3C-silicon carbide, lanthanum at the silicon position, N_defect = 1e20 cm^-3, charge state -1, free-carrier scattering omitted; PBEsol (partly with r2SCAN force constants) + T-matrix and Boltzmann transport (remark: the same calculation in r2SCAN missed its lab check on dopants that give free carriers; the defect's scattering is probably a little low; from a small supercell, whose images affect the defect strongly); average rate of phonon scattering by defects at 2 THz 7.2 ns⁻¹; average rate of phonon scattering by defects at 3 THz 1100 ns⁻¹; average rate of phonon scattering by defects at 4 THz 110 ns⁻¹; average rate of phonon scattering by defects at 6 THz 68 ns⁻¹; average rate of phonon scattering by defects at 8 THz 110 ns⁻¹; average rate of phonon scattering by defects at 12 THz 89 ns⁻¹